First-principles data

At the r2SCAN level, V substituting for Mn in MnPdTe [R3m] (1 in 8) (remark: doubtful: it includes the strain energy of another functional's geometry) shows a substitutional energy of 0.92 eV.
According to SOGGA, a neutral Al vacancy in rhombohedral AlRh3Ca2 [R-3m] (24-atom cell) has an electronic density of states near the Fermi level (within about 0.4 eV) of 0.792 states/eV per atom.
According to HSE06, N substituting for O (next to 1 W) in WO3 [P63cm] (1 in 18) has a unit-cell edge length a of 7.386 Å, a cell parameter along the c axis of 7.693 Å, a d_avg (doped site to nearest atom) of 1.859 Å and a ΔV/V (per-atom volumes) of 0.917 %.
At the r2SCAN+rVV10 level, Pb substituting for Ge in Zr4Co7Ge6 [Im-3m] (1 in 12) shows an electronic density of states near the Fermi level (within about 0.4 eV) of 0.537 states/eV per atom.
At the r2SCAN+D3(BJ) level, Mg4Zn3CdTe8 [C2] (remark: doubtful: it includes the strain energy of another functional's geometry) shows a mixing enthalpy with respect to I-42d MgZnTe2 and I-42d MgCdTe2 of 2.997 meV per atom.
At the optPBE-vdW level, neutral He at an interstitial site in hexagonal Zn3Cu2Sc3 [P-62m] (24-atom cell) shows an electronic density of states near the Fermi level (within about 0.4 eV) of 0.758 states/eV per atom.
According to LDA, Ta incorporated on the vanadium sublattice (site 1 of 3) in triclinic V3TiO8 [P1] (1 in 9) has an electronic density of states near the Fermi level (within about 0.4 eV) of 0.399 states/eV per atom, a spin polarisation of the electronic states near the Fermi level of 85.73 %, a net spin magnetic moment per cell of 9 Bohr magnetons and a largest single-site spin moment (m_max) of 1.215 Bohr magnetons.
At the HSE06 level, orthorhombic Mn3B4(100) surface [Immm] (5.8 Å film) shows an electronic density of states near the Fermi level (within about 0.2 eV) of 0.239 states/eV per atom, a spin polarisation of the electronic states near the Fermi level of -28.01 % and a largest single-site spin moment (m_max) of 3.664 Bohr magnetons.
At the PBEsol level, orthorhombic In2Ce3 [Immm] shows a mass per unit volume of 7.980 g/cm³, a mean nearest-neighbor separation of 2.912 Å, a unit-cell edge length a of 5.144 Å, a unit-cell edge length b of 7.216 Å, a cell parameter along the c axis of 7.288 Å and an average distance from Ce to its 9 nearest neighbors of 3.287 Å.
According to r2SCAN, monoclinic ordered In0.5Ga0.5P0.5Sb0.5 [Cm] has a unit-cell edge length a of 14.07 Å, a unit-cell edge length b of 4.248 Å and a cell parameter along the c axis of 12.07 Å.
According to r2SCAN+SOC, tetragonal RhScLaSi2 [I-4m2] has a volume of 19.6 Å^3/atom.
According to r2SCAN+rVV10, hexagonal Y2CS(11-20) surface [P63/mmc] (5.5 Å film) (remark: doubtful: it includes the strain energy of another functional's geometry) has a surface formation energy of 1.92 J/m².
According to r2SCAN+rVV10, monoclinic InBiSb2Ga2Te9 [Cm] (remark: doubtful: it includes the strain energy of another functional's geometry) has a mixing enthalpy with respect to C2/m Bi2Sb2Ga2Te9 and C2/m In2Sb2Ga2Te9 of 15.30 meV per atom.
At the TASK level, P substituting for Ti in ilmenite NiTiO3 [R-3] (1 in 8) (remark: not the ground state) shows a net spin magnetic moment per cell of 15 Bohr magnetons and a largest single-site spin moment (m_max) of 1.654 Bohr magnetons.
At the r2SCAN+D3(BJ)+SOC level, a neutral Ir vacancy in rhombohedral Ga4Rh2IrSr [R-3m] (32-atom cell) shows an electronic density of states near the Fermi level (within about 0.4 eV) of 0.370 states/eV per atom.
According to MS1, cubic Rh7Lu4Ge6 [Im-3m] has an electronic density of states near the Fermi level (within about 0.4 eV) of 0.392 states/eV per atom.